diffusion of the Ni vacancy along the coincidence interface of NiAl(110) with bcc Ta(110), matched at 2:3 surface cells, rotated by 0°, Ta strained by 0.1% and 0.1% by r2SCAN meta-GGA (remark: this method missed its lab check; an idealized interface) => energy change on moving the defect from bulk NiAl to the boundary (negative if energetically favourable) 0.00 eV
a parallel bilayer of InSe sliding from AbbA BccB to AbbA CaaC stacking, sites lettered from the bottom, anions in capitals by rev-vdW-DF2 (remark: not checked against measurements; sensitive to the choice of valence shells) => shear domain wall energy (Frenkel-Kontorova model) 0.634 eV/nm, line energy of a tensile domain wall in the Frenkel-Kontorova model 1.047 eV/nm, Frenkel–Kontorova width of a tensile-type domain wall 5.59 nm